Computed values

| crystal | symmetry | case | method | γ_surf [J m-2] |
|---|---|---|---|---|
| Ag16Cu8NiO4(PO4)7 | P1 | (012) slab | r²SCAN | 0.5 |
| Ca3Ag3Ga8 | Immm | (100) slab | r²SCAN | 1.0 |